Computed values

Compound  Case  Theory  Remark  Result
[SbCl(OH)3]⁻(aq) + Cl⁻(aq) + H⁺(aq) ⇌ [SbCl2(OH)2]⁻(aq) + H2O  -  PBE0-D3(BJ)/SMD//B3LYP-D4 with no outer waters and a literature proton hydration energy  not checked against measurements, and ωB97M-V/SMD's mean absolute error on binding constants is 8.1 log units  log10 equilibrium constant (25 °C) 12.8
reaction of [Sb(OH)3] with H⁺ and Cl⁻ in water to give [SbCl(OH)2] and H2O  -  r2SCAN-D4/SMD//B3LYP-D4 with no outer waters and a literature proton hydration energy  not checked against measurements, and ωB97M-V/SMD's mean absolute error on binding constants is 8.1 log units  log10 equilibrium constant (25 °C) 7.8
[Zr(OH)4(H2O)2](aq) + H3PO4(aq) = [Zr(HPO4)(OH)2(H2O)3](aq) + H2O  ligand, in any protonation state: phosphate  DLPNO-CCSD(T)/CBS//B3LYP-D4 plus ωB97M-V/SMD solvation with no outer waters  not checked against measurements, and ωB97M-V/SMD's mean absolute error on binding constants is 8.1 log units  log10 equilibrium constant (25 °C) 11.8
complex formation equilibrium HF + [RuF(OH)(H2O)4]²⁺ ⇌ [RuF2(H2O)4]²⁺ + H2O in aqueous medium  -  ωB97M-V/SMD//B3LYP-D4 with 12 explicit outer waters  not checked against measurements, and ωB97M-V/SMD's mean absolute error on binding constants is 1.8 log units; a structure keeps a stray imaginary mode  log10 equilibrium constant (25 °C) -1.3; standard Gibbs energy of reaction (ΔrG°) at 25 °C 7.2 kJ mol⁻¹
[Sb(OH)6]⁻(aq) + Cl⁻(aq) + H⁺(aq) ⇌ [SbCl(OH)5]⁻(aq) + H2O  -  ωB97M-V/C-PCM//B3LYP-D4 with no outer waters and a literature proton hydration energy  not checked against measurements, and ωB97M-V/SMD's mean absolute error on binding constants is 8.1 log units  log10 equilibrium constant (25 °C) 4.5
[WO3F(OH)]²⁻(aq) + HF(aq) ⇌ [WO2F2(OH)2]²⁻(aq)  -  ωB97M-V/SMD//B3LYP-D4 with 12 explicit outer waters  not checked against measurements, and ωB97M-V/SMD's mean absolute error on binding constants is 1.8 log units; a structure keeps a stray imaginary mode  log10 equilibrium constant (25 °C) 7.2; standard Gibbs energy of reaction (ΔrG°) at 25 °C -41.0 kJ mol⁻¹
reaction of [TeOF(OH)4]⁻ with HF in water to give [TeOF2(OH)3]⁻ and H2O  -  LC-ωPBE-D3(BJ)/SMD//B3LYP-D4 with no outer waters  not checked against measurements, and ωB97M-V/SMD's mean absolute error on binding constants is 8.1 log units  log10 equilibrium constant (25 °C) 5.1
the aqueous equilibrium [B(OH)3] + C6H6O2 ⇌ [B(C6H5O2)(OH)2] + H2O  ligand, in any protonation state: catecholate  ωB97M-V/SMD//B3LYP-D4 with no outer waters  not checked against measurements, and ωB97M-V/SMD's mean absolute error on binding constants is 8.1 log units  log10 equilibrium constant (25 °C) -4.1; standard Gibbs energy of reaction (ΔrG°) at 25 °C 23.6 kJ mol⁻¹